- gas-phase formation of PtH₄F₂ and SiH₃F from PtH₃F₃ and SiH₄ via ligand exchange: ωB97X-D3(BJ) (remark: a species has a lower, rearranged form) d(Pt-F) for the reacting bond of reactant 1 1.92 angstrom, MBO(Pt–F) for the reacting bond in the first reactant 0.74, Hirshfeld stockholder charge of the first reactant's platinum atom 0.66 e